Simulation summary

CuGaOS (P2₁/c) was studied in r2SCAN + SOC (remark: The undoped crystal's own electrons and holes change the coefficient by 10 μV/K or more up to 10¹⁹ per cm³ at 600 K and up to 10²⁰ at 900 K, and the second set's often at heavier doping and lower temperature too. Those values, of which some even have their sign reversed, hang on the gap, and on giving electrons and holes the same relaxation time. r2SCAN usually makes a gap too narrow. HSE06 gives these bands a gap of 1.33 eV), where its undoped electrical conductivity over relaxation time along the best-conducting direction at 300 K equals 0.00087 ×10¹⁸ per Ω m s, its undoped electrical conductivity over relaxation time along the best-conducting direction at 600 K equals 0.14 ×10¹⁸ per Ω m s, its undoped electrical conductivity over relaxation time along the best-conducting direction at 900 K equals 0.90 ×10¹⁸ per Ω m s, its second-highest principal conductivity over scattering time at 300 K without doping equals 0.00081 ×10¹⁸ per Ω m s, its second-highest principal conductivity over scattering time at 600 K without doping equals 0.14 ×10¹⁸ per Ω m s and its second-highest principal conductivity over scattering time at 900 K without doping equals 0.87 ×10¹⁸ per Ω m s.